First-principles data

Crystal; Space group; System; Functional; Remark; Result
orthorhombic Pb2CdSe2Te(010); Immm; 6.1 Å film; r2SCAN+rVV10+SOC; doubtful: it includes the strain energy of another functional's geometry; surface formation energy 0.3 J/m2
tetragonal ordered Cd0.25Hg0.75Se; I-42m; -; PBEsol; -; "lattice parameter along the a axis 6.131 Å; lattice parameter c 12.27 Å; density 7.418 g/cm3; ⟨dNN⟩ 2.649 Å; average nearest-neighbor distance around Hg (CN = 4) 2.660 Å"
orthorhombic In3GaAlSb5(100); Imm2; 4.5 Å film; vdW-DF3-opt1; -; E_vac − E_VBM 4.9 eV
monoclinic Bi3GaO6; P2_1/c; -; TASK; doubtful; directional harmonic mean hole mass ⟨1/mh*⟩⁻¹ 1.920 m₀
perovskite LiNiH3; -; neutral interstitial B atom, 40-atom cell; LDA; -; density of states N(E) averaged over approximately EF ± 0.4 eV 0.141 states/eV per atom
tetragonal MnCo4Ge6(001); I-42m; 4.3 Å film; PBEsol; -; WF 4.9 eV
hexagonal Ni5Al(10-10); P-62m; 14.9 Å film; MACE-MPA-0 (machine-learned potential); -; surface formation energy 2.9 J/m2
monoclinic TiGeN2O(010); Cc; 6.0 Å film; HSE06; -; E_vac − E_VBM 6.1 eV
GaAl5PAs5; R3; neutral As vacancy (site 2 of 3), 24-atom cell, from the pure elements; LAK; doubtful: it includes the strain energy of another functional's geometry; E_form 4.2 eV
hexagonal Ru2CoNi(11-20); P-6m2; 5.2 Å film; PBEsol+DMFT; -; "largest lasting magnetic moment of any d shell in the paramagnetic regime 1.019 Bohr magnetons; maximum instantaneous local moment of a d shell 1.721 Bohr magnetons; quasiparticle mass enhancement 1.974"
rhombohedral Ta6Al7; R-3m; -; PET-OMat-S (machine-learned potential); -; lowest Γ-point phonon frequency excluding acoustic modes (imaginary reported as negative) 77.93 1/cm
hexagonal RbScTe2; P6_3/mmc; -; r2SCAN+D3(BJ); -; average volume per atom 34 A^3/atom